At the hybrid DFT (HSE06) level, substitutional P neighboring substitutional Al (P_Ge–Al_Ge) in diamond-cubic germanium (experimental lattice constants, q = 0, C_3v point group) shows a mean P–Ge distance over 3 neighbors of the defect P atom in a 64-site cell with one k-point of 2.404 Å and a d(Al–P) at the defect (64-atom host supercell, 1 k-point) of 2.416 Å.